the O-site F dopant in amorphous InGaZnO (In/Ga/Zn = 2/3/1) (relative to half a molecule each of F2 and O2, electron chemical potential at the CBM, O site with original nearest neighbours Ga at 1.87, 2.04 Å and In at 2.26, 2.41 Å) was studied in HSE06 (relaxed in HSE06) (remark: a learned potential made the glass; not checked against measurements; one site in one model; may include the glass's own relaxation), where its formation energy (charge +1) equals -0.62 eV and its formation energy (charge -1) equals 1.02 eV.
Within HISS, nitrogen substituting for oxygen in amorphous indium gallium oxide with In:Ga = 3:1 (Fermi level at the conduction band edge, reference states ½N2 and ½O2, oxygen site with original nearest neighbors Ga (1.82 Å) and In (2.23, 2.24 Å)) (remark: a learned potential made the glass; not checked against measurements, and a related check on crystals missed; a single hole may be bound too weakly; one site in one model) is found to have a formation energy (charge 0) of 4.53 eV.
Within r²SCAN, O vacancy close to the Si(001)/Si4O5N2 interface (depth 4.7 Å in a-Si4O5N2 from interface 1, site with 2 Si bonds, Fermi level at the Si valence-band maximum, referenced to O2 molecules) (remark: one site in one model; the defect moves or rebonds away from this site; probably a metastable form; not converged with the cell's size; not checked against measurements) is found to have a formation energy (charge +2) of 6.98 eV.
Within DD-PBE0, one Cl atom replacing one O atom in a-InGaZnO4 (O site originally coordinated by two Ga (1.89, 1.89 Å) and one In (2.20 Å), Fermi level at the CBM, referenced to ½Cl2 and ½O2) (remark: a learned potential made the glass; not checked against measurements; one site in one model) is found to have a formation energy (charge +1) of 2.68 eV and a formation energy (charge -1) of 3.46 eV.
Within r²SCAN, near-interface oxygen vacancy in a-HfO2/a-SiO2 (2.7 Å from interface 1 on the amorphous HfO2 side, bonded to 3 Hf atoms, EF at the valence-band top of amorphous HfO2, relative to molecular O2) (remark: one site in one model; includes a wider rearrangement of the stack; not converged with the cell's size; a lower structure may be missing; not checked against measurements) is found to have a formation energy (charge +2) of -0.11 eV.
CH3CHC/RuSi(110) (CsCl-type, Ru/Si-terminated) was studied in RPBE//rev-vdW-DF2 (remark: the same calculation in rev-vdW-DF2 missed its lab check), where its formation energy (against CH4(g) and H2(g)) equals 3.75 eV.
oxygen interstitial (O_i) in amorphous In-Zn oxide with In:Zn = 1:2 (at a site where it rests at charge 0 as a peroxide ion, with O bonded to Zn at 1.97 Å, In at 2.09 Å, and O bonded to Zn at 2.06 Å, Zn at 2.12 Å, Zn at 2.18 Å, Fermi level at the conduction band minimum, against ½O2) was studied in HSE06 (relaxed in HSE06) (remark: a learned potential made the glass; not checked against measurements, and a related check on crystals missed; one site in one model), where its formation energy (charge 0) equals 0.74 eV and its formation energy (charge -2) equals -0.14 eV.
Within optB88-vdW//rev-vdW-DF2, CH3C(CH2)(CH3)NH2 on Rh(111) (remark: the same calculation in rev-vdW-DF2 missed its lab check) is found to have a formation energy (against CH4(g), NH3(g) and H2(g)) of 1.62 eV.
one F atom replacing one O atom in a-Ga2O3 (O site, pre-defect bonds to Ga of 1.84/1.84/1.91 Å, EF = EC, vs. ½F2 and ½O2) was studied in r²SCAN (remark: a learned potential made the glass; not checked against measurements; one site in one model; may include the glass's own relaxation; the ion has left its site, so it's more like an interstitial near a neutral vacancy), where its formation energy (charge -1) equals 0.63 eV.
Within HSE06 (relaxed in HSE06), chlorine substituting for oxygen in amorphous indium gallium oxide with In:Ga = 1:1 (O site, pre-defect bonds to Ga of 1.85/1.88/2.04 Å, EF = EC, vs. ½Cl2 and ½O2) (remark: a learned potential made the glass; not checked against measurements; one site in one model) is found to have a formation energy (charge +1) of 2.23 eV.
Mo(CH3NCH2)(N(CH3)2)3 adsorbed on Si-terminated Mo5Si3(110) was studied in RPBE//rev-vdW-DF2 (remark: the same calculation in rev-vdW-DF2 missed its lab check), where its formation energy (against Mo(s), CH4(g), NH3(g) and H2(g)) equals 11.72 eV.
SiIN(C(CH3)(NCH3))(CH3) adsorbed on Sc/Si-terminated ScSi(010) (axes c < a < b) was studied in optB88-vdW//rev-vdW-DF2 (remark: the same calculation in rev-vdW-DF2 missed its lab check; the program warned about an electronic state; some starts fell apart, so it may be short-lived), where its formation energy (against CH4(g), NH3(g), SiH4(g), HI(g) and H2(g)) equals 0.76 eV.
CCHCCO on Ru(10-15) was studied in rev-vdW-DF2 (remark: this method missed its lab check), where its formation energy (against CH4(g), H2O(g) and H2(g)) equals 4.36 eV.
interstitial O in amorphous In-Ga-Zn oxide (In:Ga:Zn = 3:1:1) (at a site where it rests at charge 0 as a peroxide ion, with O bonded to Ga at 1.89 Å, In at 2.23 Å, and O bonded to Zn at 2.03 Å, In at 2.24 Å, Fermi level at the conduction band minimum, against ½O2) was studied in r²SCAN (remark: a learned potential made the glass; not checked against measurements, and a related check on crystals missed; a single hole may be bound too weakly; one site in one model), where its formation energy (charge -1) equals 0.50 eV.
surface-bound SiI2OCH3 on (210)-oriented HfSi (silicon termination, axial lengths b < c < a) was studied in optB88-vdW//rev-vdW-DF2 (remark: the same calculation in rev-vdW-DF2 missed its lab check), where its formation energy (against CH4(g), H2O(g), SiH4(g), HI(g) and H2(g)) equals -3.71 eV.
Within r2SCAN+rVV10//rev-vdW-DF2, CHNH on Mo(321) (remark: the same calculation in rev-vdW-DF2 missed its lab check) is found to have a formation energy (against CH4(g), NH3(g) and H2(g)) of 0.07 eV.
Within HISS, the O-site F dopant in amorphous InGaZnO (In/Ga/Zn = 3/2/1) (O site, original bond lengths 2.00 Å (Ga) and 2.15, 2.17, 2.23 Å (In), Fermi energy at the CBM, relative to ½F2 and ½O2) (remark: a learned potential made the glass; not checked against measurements; one site in one model) is found to have a formation energy (charge +1) of -0.89 eV.
Within rev-vdW-DF2, HCO adspecies on the Si termination of Mo3Si(110) (remark: this method missed its lab check) is found to have a formation energy (against CH4(g), H2O(g) and H2(g)) of 1.50 eV.
Within RPBE//rev-vdW-DF2, Me-amd adsorbed on Ni-terminated δ-Ni2Si(100) (axes b < a < c) (Me-amd: N,N'-dimethylacetamidinate) (remark: the same calculation in rev-vdW-DF2 missed its lab check) is found to have a formation energy (against CH4(g), NH3(g) and H2(g)) of 4.87 eV.
SiHN(C(CH3)(NCH(CH3)2))(CH(CH3)2) adsorbed on the mixed Co/Si termination of CoSi2(110) was studied in optB88-vdW//rev-vdW-DF2 (remark: the same calculation in rev-vdW-DF2 missed its lab check), where its formation energy (against CH4(g), NH3(g), SiH4(g) and H2(g)) equals 4.69 eV.
Within optB88-vdW//rev-vdW-DF2, MoNF4/β-Mo2N(001) (mixed Mo/N termination) (remark: the same calculation in rev-vdW-DF2 missed its lab check) is found to have a formation energy (against Mo(s), HF(g), NH3(g) and H2(g)) of -5.56 eV.
Within optB88-vdW//rev-vdW-DF2, CH3C(CH)CH* on the N-terminated ε-TaN(10-11) surface (remark: the same calculation in rev-vdW-DF2 missed its lab check) is found to have a formation energy (against CH4(g) and H2(g)) of 2.24 eV.
N on O's site in amorphous Ga-Zn oxide (Ga:Zn = 1:1) (at an O site originally bonded to Ga at 1.80 Å, Ga at 1.83 Å, Zn at 1.95 Å, Fermi level at the conduction band minimum, against ½N2 and ½O2) was studied in HISS (remark: a learned potential made the glass; not checked against measurements, and a related check on crystals missed; one site in one model), where its formation energy (charge +1) equals 6.64 eV and its formation energy (charge -1) equals 3.62 eV.
TiHI3 adsorbed at the Al-terminated γ-TiAl(110) surface was studied in r2SCAN+rVV10//rev-vdW-DF2 (remark: the same calculation in rev-vdW-DF2 missed its lab check; the slab's lower magnetic state isn't used), where its formation energy (against Ti(s), HI(g) and H2(g)) equals -6.37 eV.
Ti(CH3CH(CH3)O)3 adsorbed on Si-terminated C49-TiSi2(021) (axes a < c < b) was studied in r2SCAN+rVV10//rev-vdW-DF2 (remark: the same calculation in rev-vdW-DF2 missed its lab check), where its formation energy (against Ti(s), CH4(g), H2O(g) and H2(g)) equals 1.57 eV.
Within HISS, nitrogen substituting for oxygen in amorphous gallium zinc oxide with Ga:Zn = 1:5 (O site, original bond lengths 1.82 Å (Ga) and 1.96, 2.02, 2.38 Å (Zn), Fermi energy at the CBM, relative to ½N2 and ½O2) (remark: a learned potential made the glass; not checked against measurements, and a related check on crystals missed; one site in one model) is found to have a formation energy (charge +1) of 6.35 eV and a formation energy (charge -1) of 3.18 eV.
Within RPBE//rev-vdW-DF2, Ir(CH2CHCHCH2)Cp adsorbed on Ir(111) (remark: the same calculation in rev-vdW-DF2 missed its lab check) is found to have a formation energy (against Ir(CH2CHCHCH2)Cp(g)) of 0.33 eV and a formation energy (against Ir(s), CH4(g) and H2(g)) of 12.55 eV.
vacant O site near the boundary between non-crystalline SiO2 and non-crystalline InGaZnO4 (model 2) (a-InGaZnO4 side, 5.2 Å from interface 1, local coordination 1 Ga + 1 In + 2 Zn, Fermi level at the valence band maximum of a-InGaZnO4, O2 molecule reference) was studied in HISS (remark: one site in one model; not converged with the cell's size; not checked against measurements), where its formation energy (charge +1) equals 1.26 eV.
Within r²SCAN, oxygen interstitial (O_i) in amorphous Ga-Zn oxide with Ga:Zn = 2:1 (site where it relaxes to a peroxide ion in the 0 charge state, one O coordinated to Ga at 2.04 and 2.21 Å, the other to Zn at 1.94 Å and Ga at 2.03 Å, Fermi level at the CBM, relative to ½O2) (remark: a learned potential made the glass; not checked against measurements, and a related check on crystals missed; a single hole may be bound too weakly; one site in one model) is found to have a formation energy (charge -1) of -0.43 eV.
MoHCp adsorbed on Mo/Si-terminated tetragonal MoSi2(110) was studied in RPBE//rev-vdW-DF2 (remark: the same calculation in rev-vdW-DF2 missed its lab check), where its formation energy (against Mo(s), CH4(g) and H2(g)) equals 5.47 eV.
Within r2SCAN+rVV10//rev-vdW-DF2, CH2CHCHC on the mixed aluminum/nickel-terminated NiAl (110) surface (remark: the same calculation in rev-vdW-DF2 missed its lab check) is found to have a formation energy (against CH4(g) and H2(g)) of 5.49 eV.
Within HSE06, hydrogen interstitial (H_i) in amorphous Ga-Zn oxide with Ga:Zn = 5:1 (mean over 23 sites with 2 Ga around the hydroxyl's O, Fermi level at the conduction band minimum, against ½H2) (remark: a learned potential made the glass; not checked against measurements) is found to have a formation energy (charge +1) of 0.04 eV.